AlN(10-10), with one NH2 on each top Al and one H on each top N, after replacing 1.1 NH2 per nm² by F, 0.93 nm² cell by r²SCAN+rVV10 => broken backbonds per supercell 0.0
HCl/β-Ga2O3(010) (reconstructed, initially bare, HCl coverage 15.3 nm⁻²), 1.37 nm² cell by r²SCAN+rVV10 (remark: a rebuilt layer, which a real surface needn't reach) => broken backbonds per supercell 20
β-Si3N4(0001) with 6.0 NH2 and 6.0 NH per nm², after adsorbing 2.7 HCl per nm², 1.50 nm² cell by r²SCAN+rVV10 => broken backbonds per supercell 0.0
(-111) surface of monoclinic HfO2, bare at first, then loaded with 6.9 HCl per nm², 1.31 nm² cell by r²SCAN+rVV10 (remark: a rebuilt layer, which a real surface needn't reach) => broken backbonds per supercell 6
Si(100) 2×1 with each dimer OH-capped on one atom and H-capped on the other, the OH-capped atoms all on the same side of the row, and 1.7 F per nm² substituted for OH, 1.18 nm² cell by r²SCAN+rVV10 => broken backbonds per supercell 0.0
hydroxylated monoclinic ZrO2 (-111) slab, 4.5 bridging OH per nm², 4.5 OH per nm² replaced by F, 1.33 nm² cell by r²SCAN+rVV10 => broken backbonds per supercell 0.0
Al(110) + 13.3 Cl/nm² (adsorbed on the bare surface), 0.90 nm² cell by r²SCAN+rVV10 (remark: a rebuilt layer, which a real surface needn't reach) => broken backbonds per supercell 20
otherwise clean, siloxane-terminated (0001) surface of α-quartz SiO2 at an adsorbed HCl coverage of 7.0 nm⁻², 1.44 nm² cell by r²SCAN+rVV10 (remark: a rebuilt layer, which a real surface needn't reach) => broken backbonds per supercell 14
initially bare α-Al2O3(0001), after adsorbing 5.1 HCl per nm², 1.37 nm² cell by r²SCAN+rVV10 => broken backbonds per supercell 0.0
Cu(110) + 1.4 O/nm² (adsorbed on the bare surface), 0.72 nm² cell by r²SCAN+rVV10 => broken backbonds per supercell 0.0